Simulation summary

Formula  Symmetry  System  Functional  Remark  Electron affinity [eV]  measured
chalcopyrite cadmium germanium diarsenide  -  (110) face, slab thickness = 6.4 Å  PW91  -  4.56  -
boron nitride (BN)  -  Si substitutional on N (SiN) in a sheet, 1 out of 16  DFT (LDA)  doubtful  4.90  -
monoclinic N5 Sc4 Y1  No. 12  (110) face, slab thickness = 9.1 Å  DFT-PBE  -  2.81  -
tetragonal lithium nitride hydride (Li$_{4}$NH)  No. 88  (001) face, slab thickness = 4.9 Å  PBE0@PBE  -  1.01  -
rhombohedral As1 Hg2 I1  No. 160  (11$\bar{2}$0) face, slab thickness = 9.0 Å  DFT-PBE  -  3.27  -
M'-yttrium orthotantalate  No. 13  (010) face, slab thickness = 10.8 Å  DFT-PBEsol  -  3.54  -
monoclinic Pt4 Se10 Sn1  No. 12  2D sheet, 2-layer-thick film  PBE+D3(BJ)  -  4.63  -
rhombohedral Al1 Ga1 O3  No. 148  (0001) face, slab thickness = 8.8 Å  PBE0@PBE  -  2.07  -
2H-stannic sulfide  No. 164  2D sheet, 2-layer-thick film  r²SCAN+D3(BJ)  -  5.18  SnS2 (P-3m1): electron affinity 4.24 eV
orthorhombic plumbous bromide (PbBr$_{2}$)  No. 62  2D sheet, 2-layer-thick film  rev-vdW-DF2  -  4.48  -
mercury(II) selenide (HgSe)  -  thin (110)-oriented layer, t ≈ 9 Å, outermost Se atoms replaced with S  hybrid DFT (HSE06)  -  4.70  -
rhombohedral ordered In$_{0.5}$Ga$_{0.5}$S$_{0.5}$Se$_{0.5}$  No. 160  2D sheet, 1-layer-thick film  PBE0  doubtful  3.33  -
monoclinic Pt1 S2 Se4 Sn2  No. 8  2D sheet, 1-layer-thick film  PBE+D3(BJ)  -  4.69  -
ZnP2  P41212  (001) surface, 9.2 Å film  DFT-PBEsol  -  3.68  -
rhombohedral ordered GaP$_{0.8}$As$_{0.2}$  No. 160  (11$\bar{2}$0) face, slab thickness = 7.8 Å  DFT (r2SCAN)  -  4.11  -
monoclinic ordered ZnS$_{0.75}$Se$_{0.25}$  No. 8  (010) face, slab thickness = 9.8 Å  DFT-PBE  -  3.79  -